Simulation summary

According to r2SCAN, V_Te^{0} in rhombohedral Cu3NbSe3Te (R3m, No. 160) (supercell size: 32 atoms) has an average displacement of first-nearest-neighbor atoms away from the defect site of 0.034 Å and a maximum host-atom displacement of 0.138 Å.
According to r2SCAN, P_In^{0} (site 1 of 3) in orthorhombic In7AlP8 (Fmm2, No. 42) (supercell size: 32 atoms) has an average displacement of first-nearest-neighbor atoms away from the defect site of -0.112 Å and a maximum host-atom displacement of 0.193 Å.
According to r2SCAN, a neutral Ru-on-Co antisite in ZrRuCo2B (P4/mmm) (30-atom cell) has an average displacement of first-nearest-neighbor atoms away from the defect site of 0.094 Å and a maximum host-atom displacement of 0.094 Å.
At the r2SCAN level, Ta_Ni^{0} in tetragonal TaNi (P4/mmm, No. 123) (supercell size: 32 atoms) shows an average displacement of first-nearest-neighbor atoms away from the defect site of 0.079 Å and a maximum host-atom displacement of 0.085 Å.
According to r2SCAN, V_Te^{0} (site 2 of 3) in triclinic Sc5SbTe5 (P-1, No. 2) (supercell size: 33 atoms) has an average displacement of first-nearest-neighbor atoms away from the defect site of 0.045 Å and a maximum host-atom displacement of 0.082 Å.
At the r2SCAN level, a neutral Cu vacancy (site 3 of 4) in Cu9Zn2Ge (P4/mmm) (48-atom cell) shows an average displacement of first-nearest-neighbor atoms away from the defect site of -0.025 Å and a maximum host-atom displacement of 0.028 Å.
According to r2SCAN, Cu_Ir^{0} in tetragonal IrCuO4 (I41md, No. 109) (supercell size: 24 atoms) has an average displacement of first-nearest-neighbor atoms away from the defect site of 0.040 Å and a maximum host-atom displacement of 0.068 Å.
At the r2SCAN level, Hg_Mg^{0} in tetragonal MgHgSe2 (I-42d, No. 122) (supercell size: 32 atoms) shows an average displacement of first-nearest-neighbor atoms away from the defect site of 0.088 Å and a maximum host-atom displacement of 0.089 Å.
According to r2SCAN, a neutral C vacancy (next to 2 Ta and 4 Ti) in TaTi3C4 (Cmmm) (32-atom cell) has an average displacement of first-nearest-neighbor atoms away from the defect site of 0.083 Å and a maximum host-atom displacement of 0.093 Å.
According to PBEsol, a neutral C vacancy in Cr3CAs (Cmcm) (30-atom cell) (remark: not the ground state) has an average displacement of first-nearest-neighbor atoms away from the defect site of -0.085 Å and a maximum host-atom displacement of 0.183 Å.
According to HSE06, a neutral O vacancy (site 6 of 6) in RbAuI4O12 (P1) (36-atom cell) has an average displacement of first-nearest-neighbor atoms away from the defect site of -0.135 Å and a maximum host-atom displacement of 0.321 Å.
According to r2SCAN+D3(BJ), S_Se^{0} (site 2 of 4) in trigonal TaPt2S2Se4 (P3m1, No. 156) (supercell size: 36 atoms) has an average displacement of first-nearest-neighbor atoms away from the defect site of -0.052 Å and a maximum host-atom displacement of 0.058 Å.
At the r2SCAN level, Sn_Sb^{0} in monoclinic Ag2SnSbTe4 (P2/m, No. 10) (supercell size: 32 atoms) shows an average displacement of first-nearest-neighbor atoms away from the defect site of 0.018 Å and a maximum host-atom displacement of 0.032 Å.
At the r2SCAN level, V_La^{0} (next to 2 Ge and 4 Se) in tetragonal La5GeSe4 (I4/m, No. 87) (supercell size: 30 atoms) shows an average displacement of first-nearest-neighbor atoms away from the defect site of 0.074 Å and a maximum host-atom displacement of 0.078 Å.
According to r2SCAN, V_Ti^{0} (15-fold site) in monoclinic Ti10CuSb5 (C2, No. 5) (supercell size: 32 atoms) has an average displacement of first-nearest-neighbor atoms away from the defect site of 0.010 Å and a maximum host-atom displacement of 0.149 Å.
According to r2SCAN, W_Ni^{0} in hexagonal WNi2 (P6/mmm, No. 191) (supercell size: 36 atoms) has an average displacement of first-nearest-neighbor atoms away from the defect site of 0.062 Å and a maximum host-atom displacement of 0.124 Å.
According to r2SCAN, V_Zr^{0} (site 2 of 4) in tetragonal Zr8CN7 (P4/mmm, No. 123) (supercell size: 32 atoms) has an average displacement of first-nearest-neighbor atoms away from the defect site of 0.087 Å and a maximum host-atom displacement of 0.138 Å.
According to r2SCAN, V_Nb^{0} in tetragonal Ta2NbAl9 (I4/mmm, No. 139) (supercell size: 48 atoms) has an average displacement of first-nearest-neighbor atoms away from the defect site of -0.023 Å and a maximum host-atom displacement of 0.110 Å.
According to HSE06, a neutral Te-on-Zn antisite (site 4 of 6) in Zn6S4SeTe (Cm) (36-atom cell) has an average displacement of first-nearest-neighbor atoms away from the defect site of 0.246 Å and a maximum host-atom displacement of 0.356 Å.
According to r2SCAN, V_Al^{0} (site 2 of 4) in trigonal ScAl2N3 (P3m1, No. 156) (supercell size: 48 atoms) has an average displacement of first-nearest-neighbor atoms away from the defect site of 0.247 Å and a maximum host-atom displacement of 0.261 Å.
According to r2SCAN, a neutral Co-on-Ge antisite in Ba2CoGe2O7 (P-421m) (24-atom cell) has an average displacement of first-nearest-neighbor atoms away from the defect site of 0.082 Å and a maximum host-atom displacement of 0.119 Å.
According to r2SCAN, V_Pt^{0} in tetragonal LaRhPtAl2 (P4/nmm, No. 129) (supercell size: 30 atoms) has an average displacement of first-nearest-neighbor atoms away from the defect site of 0.042 Å and a maximum host-atom displacement of 0.100 Å.
At the r2SCAN+D3(BJ) level, a neutral Ti vacancy in ZrTiSnS6 (P3m1) (36-atom cell) shows an average displacement of first-nearest-neighbor atoms away from the defect site of 0.028 Å and a maximum host-atom displacement of 0.122 Å.
According to r2SCAN, a neutral Cd vacancy (site 4 of 5) in Cd5ZnS4Te2 (P3m1) (36-atom cell) has an average displacement of first-nearest-neighbor atoms away from the defect site of -0.361 Å and a maximum host-atom displacement of 0.376 Å.